Formula; Symmetry; System; Functional; ΔE vs. the undeformed cell [meV/atom]; ⟨σ∥⟩ (tension positive) [GPa]
Zn2SSe; I-42d; +1% biaxial strain in the (110) plane, other dimensions held; PBEsol; 2.127; 1.612